First-principles data

Ag$_2$ZnAl in Pmm2
functional: r²SCAN
volume per atom: 16 Å³ per atom

KBaCoF6 in F-43m
functional: r²SCAN+U
largest squared coupling factor of the thickness-shear mode: 0.1 %

strontium ferrate(VI) in I4$_1$/a, (100)-oriented surface
functional: r²SCAN
surface energy γ: 0.8 J m-2

Ba$_3$W$_2$O$_9$ in R$\bar{3}$c
functional: r²SCAN
κ$_L$ along a at 300 K (BTE, r2SCAN): 1.39 W/(m K)
component of the lattice thermal conductivity tensor along b at 300 K (DFT-r2SCAN, BTE): 1.39 W/(m K)
lattice thermal conductivity along the c axis at 300 K (BTE, r2SCAN): 1.64 W/(m K)
Λ$_{50}$ at 300 K (phonon BTE, r2SCAN): 7.0 nm
directionally averaged lattice thermal conductivity κ$_l$ at 300 K for a monoisotopic composition (Peierls–Boltzmann equation, r2SCAN): 1.47 W/(m K)
four-phonon contribution to the total scattering rate of heat-carrying phonons at 300 K (BTE, r2SCAN): 13.3 %

Mg3HgTe4 in P-43m, temperature: 300
functional: Boltzmann equation in the hybrid HSE06
mean phonon thermal conductivity at 300 K from Boltzmann transport with the HSE06 hybrid functional: 3.03 W/(m K)
LTC in the most thermally resistive direction at 300 K from the phonon Boltzmann equation at the HSE06 level: 3.03 W/(m K)
κ$_L$,max/κ$_L$,min at 300 K (HSE06, BTE): 1.00
phonon ⟨Γ/ω⟩ at 300 K (HSE06, BTE): 1.58 %
relative coherence contribution to the lattice thermal conductivity at 300 K (BTE, HSE06): 2.87 %

Mn2O(BO3) in P21/c
functional: r²SCAN+U, with HSE06's ε∞
static relative permittivity: 11

Rb$_2$Te$_2$ in P$\bar{6}$2m
functional: r²SCAN+D3
E$_{form}$: -1.0 eV/atom

antiperovskite Sr$_3$GeO in Pnma
functional: TASK
calculated offset of the lowest direct gap above the band gap from the TASK meta-GGA: 0.00 eV

Li5NbO5 in C2/m
functional: HSE
calculated direct band gap: 5.15 eV

ZnPt3O6 in Cmmm, (111) surface
functional: r²SCAN
remark: may be polar
surface energy γ: 1.9 J m-2

LaPdSb in P63/mmc
functional: r²SCAN+rVV10
modulus of elasticity in shear: 35 GPa
Young's modulus: 93 GPa

BaAs2O6 in C2/c
functional: r²SCAN
volume per atom: 14 Å³ per atom

ScPt$_2$In$_2$ in P$\bar{3}$m1
functional: r²SCAN+rVV10
volume per atom: 20 Å³ per atom

aluminium monoselenide in P$\bar{6}$m2
functional: ensemble Monte Carlo (on r²SCAN's valleys corrected by HSE06)
maximum of the electron velocity–field curve: 0.74 10⁷ cm/s
electric field to reach 90% of the maximum electron drift velocity: 200 kV/cm
Monte Carlo electron mobility along the field: 61 cm² V⁻¹ s⁻¹
average carrier energy for electrons under a 20 kV/cm applied field: 0.041 eV
average electron transit velocity for the first 50 nm traveled in a 20 kV/cm field: 0.11 10⁷ cm/s
electron drift velocity at 20 kV/cm: 0.118 10⁷ cm/s

double perovskite Sm$_2$CoMnO$_6$
functional: r²SCAN+U
remark: 4f moments left out
net magnetic moment μ: 0.6 Bohr magnetons per atom

Tl$_2$Sb$_3$Te$_6$ in C2/m
functional: r²SCAN+rVV10
K$_0$: 30 GPa